First-principles data

β-Si3N4 (space group P63/m), N on Si's site, charge -1, C1 symmetry, atom: the defect's N, with 2 N as neighbours | r2SCAN (remark: the defect has a further local mode, which wasn't calculated) | bond angle N-N-N: 119 degrees